According to r2SCAN, carbon diselenide (CSe2) in Pbcn (remark: doubtful) has an effective mass of electrons of 1.35 m_e.
At the PBEsol level, BiGaTe in Pnma shows an effective mass of electrons of 0.15 m_e.
At the GLLB-SC level, Sn4H6Cl10Si4 in P-1 shows an effective mass of electrons of 1.98 m_e.
According to PBEsol, YGeTaO6 in P-31m has an effective mass of electrons of 1.83 m_e.
According to PBEsol, manganese sulfide (MnS) in P42/mnm (remark: doubtful) has an effective mass of electrons of 1.75 m_e.
According to PBEsol, tin selenide (SnSe) in I4/m has an effective mass of electrons of 0.42 m_e.
At the r2SCAN+D3(BJ) level, FeTeCl7 in P1 (at 4 GPa) (remark: doubtful) shows an effective mass of electrons of 4.30 m_e.
At the SCAN level, AlInO3 in R3c shows an effective mass of electrons of 0.31 m_e.
According to r2SCAN, BiNbO4 in Cmc21 (+1.5% biaxial strain in the (001) plane) has an effective mass of electrons of 0.99 m_e.
At the HLE17 level, 2H-CuScO2 (-0.75% uniaxial strain along [0001]) shows an effective mass of electrons of 1.52 m_e.
At the r2SCAN level, CdMg3KP3 in Pmm2 shows an effective mass of electrons of 0.41 m_e.
According to mTASK, Sc4Se3Te3 in R-3m has an effective mass of electrons of 0.67 m_e.
According to PBEsol, CrCsTe2 in R3m has an effective mass of electrons of 0.33 m_e.
According to r2SCAN, ScTaO4 in P21 (+4.5% shear strain between [100] and [010]) has an effective mass of electrons of 2.31 m_e.
According to PBEsol, B6As in R-3m (remark: doubtful) has an effective mass of electrons of 0.34 m_e.
At the r2SCAN+D3(BJ) level, C4H4TlI3N2 in P-1 (at 4 GPa) (remark: doubtful) shows an effective mass of electrons of 0.86 m_e.
At the r2SCAN level, Bi3SbV4O16 in P2 (+1.6% biaxial strain in the (100) plane) shows an effective mass of electrons of 1.55 m_e.
At the mTASK level, CuAsSeTe in R-3m shows an effective mass of electrons of 0.14 m_e.
At the TASK level, HfCu2Cs2Te4 in C222 (remark: doubtful) shows an effective mass of electrons of 0.66 m_e.
According to BLYP, Ba2SbTaO6 in C2/m (remark: doubtful) has an effective mass of electrons of 0.48 m_e.
At the optB88-vdW level, Mg3Cd2S3Se2 in Imm2 (+1.6% biaxial strain in the (010) plane, other dimensions held) shows an effective mass of electrons of 0.19 m_e.
According to PBEsol, Pb3ZrTi2O9 in P4/mmm (at 3 GPa) has an effective mass of electrons of 0.70 m_e.
At the HSE06+D3 level, Ga2Si4O11 in P-1 (on the lattice of Al2Si4O11) shows an effective mass of electrons of 0.51 m_e.
According to MGGAC, Cd2BaTl2Se4 in C2/m has an effective mass of electrons of 0.30 m_e.